ordered Ta0.125Nb0.875N [No. 187] by OFR2 (remark: doubtful: it includes the strain energy of another functional's geometry) → ΔE_mix vs. P63/mmc NbN and P63/mmc TaN -1.674 meV/atom
ordered Ta0.625Nb0.375N [No. 38] by optB88-vdW (remark: doubtful: it includes the strain energy of another functional's geometry) → ΔE_mix vs. P63/mmc NbN and P63/mmc TaN -3.053 meV/atom